First-principles data

[DD-r2SCAN + one-dimensional multiphonon theory with HSE06 coupling] bixbyite In2O3, cobalt substitutional on indium, on the In site with 6 O neighbours at a mean 2.18 Å, net spin 1 μB at charge +1 and 2 μB at charge 0, in a metastable form at charge 0 (remark: a lower electronic state was found; from an extrapolated curve; other routes probably dominate; depends on where the coupling is taken; such values missed their lab check badly, and real capture can be far faster): direct non-radiative multiphonon capture cross-section for electrons at 300 K, defect initially in charge state +1 = 2e-17 cm²
[DD-r2SCAN + one-dimensional multiphonon theory with HSE06 coupling] GaN, complex of a lithium substitutional on gallium and a zinc substitutional on gallium, net spin 2 μB at charge +1 and 1 μB at charge 0 (remark: the carrier changes its orbital on the way; from an extrapolated curve; such values missed their lab check badly, and real capture can be far faster): hole-capture cross section of the 0 charge state at 300 K, direct multiphonon process = 9.6e-16 cm²